Task: estimate the RPBE//r2SCAN+rVV10 result for the reaction PH2* + H* → PH* + H2(g) (elimination from an adsorbed fragment; the group's H leaves with the other site's H, and its P atom bonds to that site) at neighbouring atoms of two dimers in one row (Ge-PH2 and Ge-H) on H/Si(001)-(2×1), H-covered everywhere but the reaction site (periodic surface cell, 2.36 nm²) (remark: not checked against measurements; a spin crossing wasn't calculated).
Answer: activation energy 1.98 eV and backward barrier from the adsorbed products 0.84 eV

Q: What does rev-vdW-DF2//r2SCAN+rVV10 give for the reaction SiCl2(g) + Cl* → SiCl3* (insertion in a surface bond) at a surface Si atom on Cl-covered Si(111) (1.15 nm² cell) (remark: not checked against measurements)?
A: The surface reaction barrier from the adsorbed reactant, E_act is 0.94 eV, the relative energy of the transition state (zero = separated reactants) is 0.68 eV, the Ea,rev is 1.30 eV and the max(Ej − Ei) over all states i and later states j of the reaction path is 0.94 eV.

Q: What does rev-vdW-DF2//r2SCAN+rVV10 give for the etch step (*O)3Si(OH) + HF(g) + H2O(g) → (*O)3SiF + H2O(g) + H2O(g) (HF replacing OH, with H2O as the proton's relay) on OH-covered amorphous SiO2 (4.1 nm⁻²) (one Si at the site coordinated before the step to O at 1.60, 1.63, 1.64 and 1.64 Å, 1.45 nm² simulation cell) (remark: r2SCAN+rVV10 missed its lab check on barriers; one patch of a glass that a learned potential made; one site of one small amorphous model; the surface is metastable, as it has a lower form)?
A: The forward activation barrier starting from the adsorbed reactant is 0.79 eV, the apparent activation barrier relative to the separated reactants is -0.55 eV, the backward barrier from the adsorbed product state is 0.66 eV and the largest cumulative energy rise from any state to a later one on the reaction and desorption pathway is 1.02 eV.

Task: estimate the ωB97M-V//r2SCAN+rVV10 result for the reaction Ru(chd)(CO)2* + H2 → Ru(chd)(CO)(H2)* + CO (with the co-reactant's H-H bond parted) on amorphous Si3N4 with 4.3 NH2 and 4.3 NH per nm², carrying the product of Ru(chd)(CO)3 → Ru(chd)(CO)2* + CO (1.16 nm² cell) (remark: not checked against measurements; a lower path may exist; its edge-sharing tetrahedra may be unusually reactive; one patch of a glass that a learned potential made; the slab has a lower form).
Answer: ETS − EIS, with the adsorbed state as initial state (IS) 1.74 eV and ΔETS (vs. separated reactants) 1.51 eV

Q: What does r2SCAN+rVV10 give for the reaction H* + H* → H2(g) (recombinative desorption) at neighbouring atoms of two dimers in one row (Ge-H and Ge-H) on H-terminated Ge(001)-(2×1) under −3.0% in-plane strain (periodic surface cell, 2.41 nm²) (remark: this method missed its lab check on barriers)?
A: The activation energy is 1.66 eV, the backward barrier from the adsorbed products is 0.01 eV and the max(Ej − Ei) over all states i and later states j of the reaction path, including the desorbed state is 1.66 eV.

Q: What does r2SCAN+rVV10 give for the reaction O-H* + SiMe3(NMe2) → O-SiMe3* + HNMe2 (SiMe3(NMe2) = (dimethylamino)trimethylsilane) on OH-terminated 4H-SiC(0001) (one OH per surface Si atom) (simulation cell cross-section 0.98 nm²) (remark: this method missed its lab check on barriers; a higher saddle may lie on the way; on the hexagonally stacked one of this polytype's two terraces)?
A: The ETS − EIS, with the adsorbed state as initial state (IS) is 1.60 eV and the ΔETS (vs. separated reactants) is 0.96 eV.

Task: estimate the RPBE//r2SCAN+rVV10 result for the reaction CH3* + H* → CH4(g) (recombinative desorption) at two bonded surface atoms (Sc-CH3 and N-H) on otherwise clean GaN(10-10) (1.32 nm² cell) (remark: r2SCAN+rVV10 missed its lab check on barriers).
Answer: activation energy 0.95 eV

Q: What does optB88-vdW//r2SCAN+rVV10 give for the reaction aniline → C6H6N* + H* (by C-H scission) on bare Cu(100) surface (simulation cell cross-section 1.01 nm²) (remark: r2SCAN+rVV10 missed its lab check on barriers)?
A: The ETS − EIS, with the adsorbed state as initial state (IS) is 1.33 eV and the ΔETS (vs. separated reactants) is 0.42 eV.